First-principles data

| Compound | System | Functional | Remark | Tilt of the tails from the surface normal [degrees] |
|---|---|---|---|---|
| adsorbate-free Cu(100) surface | ordered monolayer of the sulfonic acid C18H38O3S (R-SO3H → RSO3* + ½ H2, R = octadecyl), surface density 3.94 molecules per nm², 1 in each cell | rev-vdW-DF2 | this kind of calculation missed its lab check; such tilts were far too large | 48 |
| bare Cu2O(111) | ordered monolayer of the sulfonic acid C10H5F17O3S (R-SO3H → RSO3* + H*, R = 1H,1H,2H,2H-perfluorodecyl, H* on a surface anion), 3.23 molecules per nm², 1 per cell | rev-vdW-DF2 | this kind of calculation missed its lab check; such tilts were far too large; a non-stoichiometric surface may be more stable; includes a rearrangement of the surface | 39 |
| adsorbate-free Mo(110) surface | ordered monolayer of the thiol C10H5F17S (R-SH → RS* + ½ H2, R = 1H,1H,2H,2H-perfluorodecyl), surface density 2.38 molecules per nm², 1 in each cell | rev-vdW-DF2 | this kind of calculation missed its lab check; such tilts were far too large | 55 |